Computed values

## Ca5MgGe2O2 (Imm2)
TPSS results
remark: doubtful: it includes the strain energy of another functional's geometry
mixing energy relative to Ca3GeO and Mg3GeO in the Imma structure: 12.31 meV/atom